gas-phase ion-pair formation e⁻ + HfF4(NCMe) → HfF4⁻ + MeCN⁺ + e⁻, NCMe: acetonitrile by PBE0-D3(BJ)//ωB97X-D3(BJ) (remark: not checked against measurements) -> thermodynamic threshold (T = 0 K) 12.16 eV
gas-phase dissociative ionization e⁻ + Hf(vinyl)Cl3 → HfCl3 + C2H3⁺ + 2 e⁻ by PBE0-D3(BJ)//ωB97X-D3(BJ) (remark: not checked against measurements) -> thermodynamic threshold (T = 0 K) 12.35 eV
gas-phase ion-pair formation e⁻ + W(vinyl)Cl5 → WCl5⁻ + C2H3⁺ + e⁻ by r2SCAN-D4//ωB97X-D3(BJ) (remark: not checked against measurements) -> thermodynamic threshold (T = 0 K) 7.10 eV
gas-phase dissociative ionization e⁻ + HfEtCl2 → HfEtCl⁺ (rearranged) + Cl + 2 e⁻ by PBE0-D3(BJ)//ωB97X-D3(BJ) (remark: not checked against measurements) -> thermodynamic threshold (T = 0 K) 11.73 eV
gas-phase dissociative electron attachment e⁻ + Ir(acac)(CO) → Ir(CO)⁻ + acac, acac: acetylacetonato by PBE0-D3(BJ)//ωB97X-D3(BJ) (remark: not checked against measurements) -> thermodynamic threshold (T = 0 K) 2.39 eV
gas-phase DEA reaction GeBrI3 + e⁻ → GeI3 + Br⁻ by B2GP-PLYP-D3(BJ)//ωB97X-D3(BJ) (remark: not checked against measurements) -> thermodynamic threshold (T = 0 K) -0.30 eV
polar dissociation of an isolated CHI2 molecule to CI2⁺ and H⁻ by electron impact by CCSD(T)//ωB97X-D3(BJ) (remark: not checked against measurements) -> thermodynamic threshold (T = 0 K) 11.23 eV
reaction PtO3(g) + e⁻ → PtO2⁺(g) + O(g) + 2e⁻ by PBE0-D3(BJ)//ωB97X-D3(BJ) (remark: not checked against measurements) -> thermodynamic threshold (T = 0 K) 13.98 eV
gas-phase ion-pair dissociation e⁻ + CF3OO → CF3O⁻ + O⁺ + e⁻, parent molecule: trifluoromethylperoxyl radical by ωB97M-V//ωB97X-D3(BJ) (remark: not checked against measurements; unsure, as CCSD(T) disagrees) -> thermodynamic threshold (T = 0 K) 11.99 eV
gas-phase ion-pair formation e⁻ + AsMe2Ph → AsMe2⁺ + Ph⁻ + e⁻ by ωB97M-V//ωB97X-D3(BJ) (remark: not checked against measurements) -> thermodynamic threshold (T = 0 K) 9.86 eV
gas-phase DEA reaction CF3COOH + e⁻ → CF2C(O)OH + F⁻, parent molecule: trifluoroacetic acid by ωB97M-V//ωB97X-D3(BJ) (remark: not checked against measurements) -> thermodynamic threshold (T = 0 K) 1.68 eV
electron-induced cleavage of a free AsO2(OH) molecule into neutral AsO2, the OH⁺ fragment ion and 2 outgoing electrons by PBE0-D3(BJ)//ωB97X-D3(BJ) (remark: not checked against measurements) -> thermodynamic threshold (T = 0 K) 16.02 eV
gas-phase dissociative electron attachment e⁻ + SMe → CH3 + S⁻, parent molecule: methanethiyl radical by B2GP-PLYP-D3(BJ)//ωB97X-D3(BJ) (remark: not checked against measurements) -> thermodynamic threshold (T = 0 K) 1.00 eV
ionizing collision of an electron with a free CF3OH molecule producing CF2OH + F⁺ + 2e, parent molecule: trifluoromethanol by ωB97M-V//ωB97X-D3(BJ) -> thermodynamic threshold (T = 0 K) 22.93 eV
gas-phase dissociative ionization e⁻ + InMe2Ph → InMePh + CH3⁺ + 2 e⁻ by r2SCAN-D4//ωB97X-D3(BJ) (remark: not checked against measurements) -> thermodynamic threshold (T = 0 K) 12.60 eV
dissociative attachment of a free electron to an isolated BI molecule producing B and I⁻ by ωB97M-V//ωB97X-D3(BJ) (remark: not checked against measurements) -> thermodynamic threshold (T = 0 K) 0.43 eV
gas-phase ion-pair formation e⁻ + ZrCp → Zr⁺ + Cp⁻ + e⁻ by CCSD(T)//ωB97X-D3(BJ) (remark: not checked against measurements; a ground state's spin is unsure; an atom's spin-orbit lowering may be too small) -> thermodynamic threshold (T = 0 K) 8.84 eV
gas-phase dissociative ionization e⁻ + BMe3(OH2) → BMe2(OH2) + CH3⁺ + 2 e⁻ by ωB97M-V//ωB97X-D3(BJ) (remark: not checked against measurements) -> thermodynamic threshold (T = 0 K) 14.08 eV
electron-impact ion-pair formation from gas-phase Ru(C4H6)(CO)2 producing Ru(C4H6)(CO)⁻ and CO⁺, ligand: butadiene by PBE0-D3(BJ)//ωB97X-D3(BJ) (remark: not checked against measurements) -> thermodynamic threshold (T = 0 K) 15.04 eV
the gas-phase dissociative ionization e⁻ + MoCl(OEt) → MoCl + OEt⁺ (rearranged) + 2 e⁻ by B2GP-PLYP-D3(BJ)//ωB97X-D3(BJ) (remark: not checked against measurements) -> thermodynamic threshold (T = 0 K) 9.98 eV
gas-phase ion-pair formation e⁻ + Mg(EtCp)2 → Mg(EtCp)⁺ + EtCp⁻ + e⁻ by B2GP-PLYP-D3(BJ)//ωB97X-D3(BJ) (remark: not checked against measurements) -> thermodynamic threshold (T = 0 K) 8.16 eV
gas-phase dissociative electron attachment e⁻ + La(OMe) → La⁻ + OCH3 by PBE0-D3(BJ)//ωB97X-D3(BJ) (remark: not checked against measurements; an atom's spin-orbit lowering may be too small) -> thermodynamic threshold (T = 0 K) 4.31 eV
e + SiBr → Si+ + Br- + e (ion-pair production, gas phase) by CCSD(T)//ωB97X-D3(BJ) (remark: not checked against measurements) -> thermodynamic threshold (T = 0 K) 8.52 eV
polar dissociation of an isolated AlH(CF3) molecule to Al(CF3)⁺ and H⁻ by electron impact by B2GP-PLYP-D3(BJ)//ωB97X-D3(BJ) (remark: not checked against measurements) -> thermodynamic threshold (T = 0 K) 9.96 eV
gas-phase dissociative electron attachment e⁻ + TeMe(SH) → TeMe + SH⁻ by r2SCAN-D4//ωB97X-D3(BJ) (remark: not checked against measurements) -> thermodynamic threshold (T = 0 K) -0.03 eV
ionizing collision of an electron with a free CFClBr molecule producing CClBr + F⁺ + 2e by PBE0-D3(BJ)//ωB97X-D3(BJ) (remark: not checked against measurements) -> thermodynamic threshold (T = 0 K) 21.79 eV
the gas-phase dissociative ionization e⁻ + PHCl → PH + Cl⁺ + 2 e⁻ by ωB97M-V//ωB97X-D3(BJ) (remark: not checked against measurements) -> thermodynamic threshold (T = 0 K) 16.40 eV
the gas-phase dissociative electron attachment e⁻ + SiPh(OMe) → SiPh⁻ + OCH3 by CCSD(T)//ωB97X-D3(BJ) (remark: not checked against measurements) -> thermodynamic threshold (T = 0 K) 3.50 eV
the gas-phase ion-pair formation e⁻ + CF3CH2OH → CF3CHOH⁺ + H⁻ + e⁻, parent molecule: 2,2,2-trifluoroethanol by r2SCAN-D4//ωB97X-D3(BJ) (remark: not checked against measurements) -> thermodynamic threshold (T = 0 K) 11.50 eV
the gas-phase ion-pair formation e⁻ + SOF → SF⁺ + O⁻ + e⁻ by ωB97M-V//ωB97X-D3(BJ) (remark: not checked against measurements) -> thermodynamic threshold (T = 0 K) 14.05 eV
ionizing collision of an electron with a free WClBr4 molecule producing WClBr3 + Br⁺ + 2e by PBE0-D3(BJ)//ωB97X-D3(BJ) (remark: not checked against measurements) -> thermodynamic threshold (T = 0 K) 13.86 eV
the gas-phase dissociative ionization e⁻ + GeH(NMe2) → GeH⁺ + NMe2 + 2 e⁻ by ωB97M-V//ωB97X-D3(BJ) (remark: not checked against measurements) -> thermodynamic threshold (T = 0 K) 10.95 eV